DFT results

According to r2SCAN+rVV10, C12H16K2N12O16Zn (C2/m) has a Bader volume averaged over K sites of 19.6 Å3, a Bader volume averaged over Zn sites of 9.2 Å3, a Bader volume averaged over C sites of 3.8 Å3, a Bader volume averaged over O sites of 16.7 Å3, a Bader volume averaged over N sites of 12.5 Å3 and a Bader volume averaged over H sites of 1.9 Å3.

At the r²SCAN level, Hf3Ni4Bi4 (I-42m) shows a ratio of bulk modulus to shear modulus of 1.80, a P-wave velocity VP of 4.04 km s⁻¹, a transverse elastic wave velocity vt of 2.28 km s⁻¹, an average elastic wave velocity vm of 2.54 km s⁻¹, a Debye temperature θD of 273 K and a minimum lattice thermal conductivity of 0.63 W m-1 K-1.

According to r²SCAN, Ag2Cr2RhS6 (C2/m) has a zz component of the Ag electric-field-gradient tensor in its principal axis system of -20.8 ×10²¹ V/m², a silver electric field gradient (EFG) asymmetry parameter of 0.01, a zz component of the Cr electric-field-gradient tensor in its principal axis system of -1.78 ×10²¹ V/m², a chromium electric field gradient (EFG) asymmetry parameter of 0.66, a Cr quadrupolar coupling magnitude of 6.44 MHz and a max. NQR freq. (Cr) of 3.45 MHz.

At the r²SCAN level, Ba3Lu2O5S (P4/mmm) shows a per-atom electron population of the occupied O(2p) states of 5.1, a barycentre of the filled part of the O 2p band referenced to the valence band edge Ev of -2.31 eV, a per-atom electron population of the occupied S(3p) states of 5.3 and a barycentre of the filled part of the S 3p band referenced to the valence band edge Ev of -0.71 eV.

At the r²SCAN level, BaReN3 (C2/c) shows a b-axis hole mass mh,b of 3.9 m₀, a hole effective mass mh* at 8° from [100] of 4.7 m₀ and a m* of holes at 8° from the normal to (001) of 11 m₀.

According to r2SCAN+rVV10, C15H6CuN7S (Pmn21) has a mean atoms-in-molecules (AIM) charge on Cu of 0.78 e, a mean atoms-in-molecules (AIM) charge on C of 0.48 e, a mean atoms-in-molecules (AIM) charge on N of -1.28 e, a mean atoms-in-molecules (AIM) charge on H of 0.13 e and a mean atoms-in-molecules (AIM) charge on S of 0.13 e.

According to r2SCAN+rVV10, C8H8Br2CoN2S2 (C2/c) has a per-atom electron population of the occupied C(2p) states of 2.6, a barycentre of the filled part of the C 2p band referenced to the valence band edge Ev of -5.51 eV, a per-atom electron population of the occupied S(3p) states of 4.3, a barycentre of the filled part of the S 3p band referenced to the valence band edge Ev of -2.62 eV, a per-atom electron population of the occupied Br(4p) states of 5.6 and a barycentre of the filled part of the Br 4p band referenced to the valence band edge Ev of -2.16 eV.

At the r2SCAN+rVV10 level, CuAlI2Cl2 (C2) shows an Al quadrupolar coupling magnitude of 1.85 MHz, a max. NQR freq. (Al) of 0.556 MHz, a zz component of the I electric-field-gradient tensor in its principal axis system of 39.5 ×10²¹ V/m², an iodine electric field gradient (EFG) asymmetry parameter of 0.78, an I quadrupolar coupling magnitude of 657 MHz and a max. NQR freq. (I) of 180 MHz.